Simulation summary

compound & space group & measured & theory & remark & E_f [eV/atom] \\
\hline
Si3GeSn2 & Imm2, no. 44 & - & MS2 & - & 0.17 \\
GaAl2BSb4 & P3m1, no. 156 & - & DFT-PBEsol & - & 0.15 \\
Sc3Ga3AlN7 & Cm & - & DFT-PBEsol & - & -1.11 \\
Ni2Al & P-3m1, no. 164 & - & SevenNet-l3i5 (machine-learned potential) & - & -0.52 \\
Ti2IrPtSi4 & Pm, no. 6 & - & PET-MAD-S 1.6 (machine-learned potential) & - & -0.52 \\
Zr2PtZn & P4mm, no. 99 & - & MACE-MPA-0 (machine-learned potential) & - & -0.55 \\
HfZr2Ta2N5 & R-3m & - & DFT-PBEsol & - & -1.63 \\
TaNb2PO10 & Pm, no. 6 & - & DFT-PBE & - & -2.44 \\
Pb2HfSnO6 & P4/mmm, no. 123 & - & DFT-PBEsol & doubtful: it includes the strain energy of another functional's geometry & -2.07 \\
LuMo6S8 & R-3 & - & DFT (LDA) & - & -1.08 \\
LaCuPCl & R3m, no. 160 & - & WC & doubtful: it includes the strain energy of another functional's geometry & -0.85 \\
Hf3Sn3N8 & R3, no. 146 & - & DFT (LDA) & doubtful: it includes the strain energy of another functional's geometry & -0.81 \\
Fe7Co & Im-3m, no. 229 & - & MACE-MPA-0 (machine-learned potential) & - & -0.01 \\
Y5Pd2Bi & I4/mcm, no. 140 & - & DFT-PBE & doubtful: it includes the strain energy of another functional's geometry & -0.70 \\
ordered AlTe0.5Se0.5 & Fmmm, no. 69 & - & DFT-PBE & - & -0.29 \\
Ni6SiTe2 & I4mm, no. 107 & - & PET-OMat-S (machine-learned potential) & - & -0.28 \\
Sc5InN6 & P2/m, no. 10 & - & DFT-PBE & - & -1.50 \\
NbTiS3Se & P3m1, no. 156 & - & rev-vdW-DF2 & doubtful: it includes the strain energy of another functional's geometry & -1.20 \\
ZrTaCSi & R3m, no. 160 & - & vdW-DF & doubtful: it includes the strain energy of another functional's geometry & -0.55 \\
PbFe2SnO6 & R3, no. 146 & - & DFT-PBEsol & doubtful: it includes the strain energy of another functional's geometry & -1.29 \\
In4NAs2Sb & Pmm2, no. 25 & - & DFT-PBEsol & - & 0.05 \\
Ti3Hf2C2N3 & R3m & - & DFT-PBE & - & -1.41 \\
PbAg4Sb2 & R-3m & - & DFT (r2SCAN) & - & 0.02 \\
zinc-blende AlN & - & AlN (hexagonal, P63mc): formation enthalpy = -318.6 kJ/mol, or -1.651 eV/atom & AM05 & - & -1.48 \\
ordered InP0.5Sb0.5 & P3m1, no. 156 & - & WC & - & -0.09 \\
GdRuC4 & Pbam & - & PBE+U & - & 0.55 \\
Ge3BrI5 & P3m1, no. 156 & - & DFT (LDA) & - & -0.70 \\
Mg3Ge2O7 & Cmc2_1, no. 36 & - & MACE-MPA-0 (machine-learned potential) & - & -2.30 \\
LaPb2NbO6 & P4/mmm & - & DFT (r2SCAN) & - & -2.12 \\
TiWCN & R3m, no. 160 & - & PW91 & doubtful: it includes the strain energy of another functional's geometry & -0.73 \\
ordered Al0.5Ga0.5N & P3m1, no. 156 & - & PET-OMAD-S (machine-learned potential) & - & -1.05 \\
MnPTe3 & C2/m, no. 12 & - & vdW-DF & doubtful: it includes the strain energy of another functional's geometry & 0.06 \\